First-principles data

In2GaAlN4 [Pm] was studied in PBEsol (remark: doubtful: it includes the strain energy of another functional's geometry), where its mixing energy relative to Ga3AlN4 and In3AlN4 in the Pm structure equals -3.325 meV/atom.